DFT results

Compound  System  Theory  Remark  Result
gaseous MoCl5(NiPr2)  name: pentachloro(diisopropylamido)molybdenum  B2GP-PLYP-D3(BJ)//ωB97X-D3(BJ)  not checked against measurements  vertical ionization energy 8.09 eV; vertical electron affinity 3.35 eV; adiabatic electron affinity 4.32 eV; anion vertical detachment energy 4.63 eV
gaseous V(vinyl)Cl3  name: trichloro(vinyl)vanadium  r²SCAN-D4//ωB97X-D3(BJ)  not checked against measurements; this method's vertical and adiabatic electronic energies are in an impossible order, so at least one is poor  vertical ionization energy 8.34 eV; adiabatic ionization energy (the cation is rearranged) 8.75 eV